compound  symmetry  experiment  method  B_0 [GPa]
indium chromium oxide In3CrO6  Ia-3  -  r2SCAN  180
titanium carbide Ti2C  Fd-3m  -  r2SCAN+rVV10  151
lithium lutetium fluoride LiLuF4  I41/a  bulk modulus = 85 GPa (scheelite, 298 K, Birch-Murnaghan fit, synchrotron powder XRD)  r2SCAN  93
strontium copper oxide Sr2CuO3  Immm  -  r2SCAN+rVV10  112
NpAl4  Imma  -  r2SCAN  82
cadmium tantalum oxide Cd2Ta2O7  C2/m  -  r2SCAN  101
Nd5Te6  C2/m  -  r2SCAN  47
intermetallic Ba12PtAu6  R-3  -  r2SCAN+rVV10  22
ScRh4In3  Im-3m  -  r2SCAN  168
tantalum zinc nitride Ta3Zn3N  Fd-3m  -  r2SCAN  203
lanthanum tin oxide La6Sn3O2  I4/mmm  -  r2SCAN  62
Na2LiCl3  P-3m1  -  r2SCAN  30
Ag3SiTe4  I-42m  -  r2SCAN  46
hafnium tantalum carbide HfTa3C2  P-3m1  -  r2SCAN  233
intermetallic BaYMg17  R3m  -  r2SCAN  37
intermetallic Ce2NiRu  P21/c  -  r2SCAN  79
magnesium vanadium oxide Mg2VO3  P-3m1  -  r2SCAN  174
SbSeY2  R-3m  -  r2SCAN  71
intermetallic LaPd2Zn9  I41/amd  -  r2SCAN  103
scandium iridium silicide Sc5Ir4Si10  P4/mbm  -  r2SCAN  153
Cd6FeO8  I4/mmm  -  r2SCAN  134
tin vanadium oxide SnVO4  I41md  -  r2SCAN+U+rVV10  231
Ta7V6  R-3m  -  r2SCAN  208
intermetallic MnFe5Al6  C2/m  -  r2SCAN  113